First-principles data

Formula  Space group  Case  Functional  Remark  Pd-rich equilibrium activation enthalpy of interstitial diffusion, with its most stable site as the zero of energy [eV]  Si-rich equilibrium activation enthalpy of interstitial diffusion, with its most stable site as the zero of energy [eV]
Pd₂Si  P6̄2m  W impurity, rich limits from the elemental reference phases or the onset of spontaneous vacancy formation, neglecting secondary compound phases  PBEsol on r2SCAN geometries  not checked against measurements; a lower, disordered structure isn't counted; this route is in doubt  3.47  3.67